ordered Ga0.5Al0.5BN2 (No. 156), under biaxial strain of -4.5% in the (0001) plane; DFT (PBEsol); average volume per atom 7.7 Å³ per atom
PbSiC2 (No. 160), under biaxial strain of -2% in the (0001) plane; CHGNet 0.3.0+D3(BJ) (machine-learned potential); average volume per atom 13.4 Å³ per atom